Simulation summary

r2SCAN molecular dynamics run on clean InP(110) surface, recoil ejection of In from the surface, PKA: In with 3 In–P bonds to the surface, depth from topmost atom: 0.64 Å, E_PKA = 6.812 eV, direction: outward normal, cell: 1.47 nm², temperature: 0 K, one trajectory finished: magnetic moment within the In's atomic spheres (at 16.02 fs) = 0.00 μB, magnetic moment within the In's atomic spheres (at 33.39 fs) = 0.00 μB, magnetic moment within the In's atomic spheres (at 49.52 fs) = 0.00 μB, magnetic moment within the In's atomic spheres (at 71 fs) = 0.00 μB, magnetic moment within the In's atomic spheres (at 93.94 fs) = 0.00 μB, magnetic moment within the In's atomic spheres (at 114.25 fs) = 0.00 μB